First-principles data

r2SCAN meta-GGA gives TiAuIn (F-43m) (temperature: 300) a largest eigenvalue of κ_lat (r2SCAN, phonon BTE, T = 300 K) of 13.15 W m⁻¹ K⁻¹, an average lattice thermal conductivity κ_L at 300 K without isotope scattering (Boltzmann transport equation, r2SCAN) of 13.21 W m⁻¹ K⁻¹, a four-phonon (4ph) share of scattering among the phonons responsible for heat transport at 300 K from the Peierls–Boltzmann equation in r2SCAN of 6.7 %, a phonon mean free path at 50% cumulative lattice thermal conductivity at 300 K (BTE, r2SCAN) of 152.0 nm, a κ_ph,a (300 K, r2SCAN BTE) of 13.15 W m⁻¹ K⁻¹ and a lattice contribution to the thermal conductivity along b at 300 K (Boltzmann transport, r2SCAN meta-GGA) of 13.15 W m⁻¹ K⁻¹.
r²SCAN+rVV10 predicts that tetragonal MgGa2GeN4 (I-42m) (temperature: 300) has a largest eigenvalue of κ_lat (r2SCAN, phonon BTE, T = 300 K) of 95.01 W m⁻¹ K⁻¹, an average lattice thermal conductivity κ_L at 300 K without isotope scattering (Boltzmann transport equation, r2SCAN) of 102.81 W m⁻¹ K⁻¹, a four-phonon (4ph) share of scattering among the phonons responsible for heat transport at 300 K from the Peierls–Boltzmann equation in r2SCAN of 2.3 %, a phonon mean free path at 50% cumulative lattice thermal conductivity at 300 K (BTE, r2SCAN) of 329.6 nm, a κ_ph,a (300 K, r2SCAN BTE) of 93.62 W m⁻¹ K⁻¹ and a lattice contribution to the thermal conductivity along b at 300 K (Boltzmann transport, r2SCAN meta-GGA) of 93.62 W m⁻¹ K⁻¹.
r2SCAN meta-GGA predicts that M'-YTaO4 has a largest eigenvalue of κ_lat (r2SCAN, phonon BTE, T = 300 K) of 7.90 W m⁻¹ K⁻¹.
r2SCAN meta-GGA gives monoclinic MgCo2O4 (P2/m) a largest eigenvalue of κ_lat (r2SCAN, phonon BTE, T = 300 K) of 47.10 W m⁻¹ K⁻¹ and a lattice heat conductivity over linear thermal expansivity (λ_lat/α) at 300 K with the r2SCAN functional of 4.33 MW/m.
r2SCAN meta-GGA predicts that Si4BC4P (R3m) (temperature: 300) has a largest eigenvalue of κ_lat (r2SCAN, phonon BTE, T = 300 K) of 390.46 W m⁻¹ K⁻¹, an average lattice thermal conductivity κ_L at 300 K without isotope scattering (Boltzmann transport equation, r2SCAN) of 404.83 W m⁻¹ K⁻¹, a four-phonon (4ph) share of scattering among the phonons responsible for heat transport at 300 K from the Peierls–Boltzmann equation in r2SCAN of 1.3 %, a phonon mean free path at 50% cumulative lattice thermal conductivity at 300 K (BTE, r2SCAN) of 472.6 nm, a κ_ph,a (300 K, r2SCAN BTE) of 390.46 W m⁻¹ K⁻¹ and a lattice contribution to the thermal conductivity along b at 300 K (Boltzmann transport, r2SCAN meta-GGA) of 390.46 W m⁻¹ K⁻¹.
r²SCAN+rVV10 gives rhombohedral ScSiTe3 (R-3) (temperature: 300) a largest eigenvalue of κ_lat (r2SCAN, phonon BTE, T = 300 K) of 6.52 W m⁻¹ K⁻¹, an average lattice thermal conductivity κ_L at 300 K without isotope scattering (Boltzmann transport equation, r2SCAN) of 4.84 W m⁻¹ K⁻¹, a four-phonon (4ph) share of scattering among the phonons responsible for heat transport at 300 K from the Peierls–Boltzmann equation in r2SCAN of 5.5 %, a phonon mean free path at 50% cumulative lattice thermal conductivity at 300 K (BTE, r2SCAN) of 62.2 nm, a κ_ph,a (300 K, r2SCAN BTE) of 6.52 W m⁻¹ K⁻¹ and a lattice contribution to the thermal conductivity along b at 300 K (Boltzmann transport, r2SCAN meta-GGA) of 6.52 W m⁻¹ K⁻¹.
r2SCAN meta-GGA predicts that TlInS2-III (temperature: 300) has a largest eigenvalue of κ_lat (r2SCAN, phonon BTE, T = 300 K) of 1.41 W m⁻¹ K⁻¹, an average lattice thermal conductivity κ_L at 300 K without isotope scattering (Boltzmann transport equation, r2SCAN) of 1.25 W m⁻¹ K⁻¹, a four-phonon (4ph) share of scattering among the phonons responsible for heat transport at 300 K from the Peierls–Boltzmann equation in r2SCAN of 18.1 %, a phonon mean free path at 50% cumulative lattice thermal conductivity at 300 K (BTE, r2SCAN) of 4.3 nm, a κ_ph,a (300 K, r2SCAN BTE) of 1.41 W m⁻¹ K⁻¹ and a lattice contribution to the thermal conductivity along b at 300 K (Boltzmann transport, r2SCAN meta-GGA) of 1.41 W m⁻¹ K⁻¹.
r2SCAN meta-GGA predicts that CsAcSiO4 (P212121) (temperature: 300) has a largest eigenvalue of κ_lat (r2SCAN, phonon BTE, T = 300 K) of 1.32 W m⁻¹ K⁻¹, an average lattice thermal conductivity κ_L at 300 K without isotope scattering (Boltzmann transport equation, r2SCAN) of 1.24 W m⁻¹ K⁻¹, a four-phonon (4ph) share of scattering among the phonons responsible for heat transport at 300 K from the Peierls–Boltzmann equation in r2SCAN of 11.0 %, a phonon mean free path at 50% cumulative lattice thermal conductivity at 300 K (BTE, r2SCAN) of 9.5 nm, a κ_ph,a (300 K, r2SCAN BTE) of 1.22 W m⁻¹ K⁻¹ and a lattice contribution to the thermal conductivity along b at 300 K (Boltzmann transport, r2SCAN meta-GGA) of 1.32 W m⁻¹ K⁻¹.
r2SCAN meta-GGA gives rhombohedral CaAl9Bi2Sb7Te (R3m) (temperature: 300) a largest eigenvalue of κ_lat (r2SCAN, phonon BTE, T = 300 K) of 17.01 W m⁻¹ K⁻¹, an average lattice thermal conductivity κ_L at 300 K without isotope scattering (Boltzmann transport equation, r2SCAN) of 13.23 W m⁻¹ K⁻¹, a four-phonon (4ph) share of scattering among the phonons responsible for heat transport at 300 K from the Peierls–Boltzmann equation in r2SCAN of 25.0 %, a phonon mean free path at 50% cumulative lattice thermal conductivity at 300 K (BTE, r2SCAN) of 80.3 nm, a κ_ph,a (300 K, r2SCAN BTE) of 17.01 W m⁻¹ K⁻¹ and a lattice contribution to the thermal conductivity along b at 300 K (Boltzmann transport, r2SCAN meta-GGA) of 17.01 W m⁻¹ K⁻¹.
r2SCAN meta-GGA gives Cu2MgGeTe4 (I-42m) (temperature: 300) a largest eigenvalue of κ_lat (r2SCAN, phonon BTE, T = 300 K) of 6.81 W m⁻¹ K⁻¹, an average lattice thermal conductivity κ_L at 300 K without isotope scattering (Boltzmann transport equation, r2SCAN) of 6.51 W m⁻¹ K⁻¹, a four-phonon (4ph) share of scattering among the phonons responsible for heat transport at 300 K from the Peierls–Boltzmann equation in r2SCAN of 17.1 %, a phonon mean free path at 50% cumulative lattice thermal conductivity at 300 K (BTE, r2SCAN) of 108.0 nm, a κ_ph,a (300 K, r2SCAN BTE) of 6.81 W m⁻¹ K⁻¹ and a lattice contribution to the thermal conductivity along b at 300 K (Boltzmann transport, r2SCAN meta-GGA) of 6.81 W m⁻¹ K⁻¹.
r²SCAN+rVV10 predicts that tetragonal RbGaSnTe4 (P4/nbm) (temperature: 300) has a largest eigenvalue of κ_lat (r2SCAN, phonon BTE, T = 300 K) of 1.94 W m⁻¹ K⁻¹, an average lattice thermal conductivity κ_L at 300 K without isotope scattering (Boltzmann transport equation, r2SCAN) of 0.99 W m⁻¹ K⁻¹, a four-phonon (4ph) share of scattering among the phonons responsible for heat transport at 300 K from the Peierls–Boltzmann equation in r2SCAN of 17.1 %, a phonon mean free path at 50% cumulative lattice thermal conductivity at 300 K (BTE, r2SCAN) of 11.1 nm, a κ_ph,a (300 K, r2SCAN BTE) of 0.50 W m⁻¹ K⁻¹ and a lattice contribution to the thermal conductivity along b at 300 K (Boltzmann transport, r2SCAN meta-GGA) of 0.50 W m⁻¹ K⁻¹.
r2SCAN meta-GGA gives orthorhombic Na2AuP (Cmcm) (temperature: 300) a largest eigenvalue of κ_lat (r2SCAN, phonon BTE, T = 300 K) of 1.46 W m⁻¹ K⁻¹, an average lattice thermal conductivity κ_L at 300 K without isotope scattering (Boltzmann transport equation, r2SCAN) of 1.37 W m⁻¹ K⁻¹, a four-phonon (4ph) share of scattering among the phonons responsible for heat transport at 300 K from the Peierls–Boltzmann equation in r2SCAN of 18.2 %, a phonon mean free path at 50% cumulative lattice thermal conductivity at 300 K (BTE, r2SCAN) of 5.7 nm, a κ_ph,a (300 K, r2SCAN BTE) of 1.41 W m⁻¹ K⁻¹ and a lattice contribution to the thermal conductivity along b at 300 K (Boltzmann transport, r2SCAN meta-GGA) of 1.23 W m⁻¹ K⁻¹.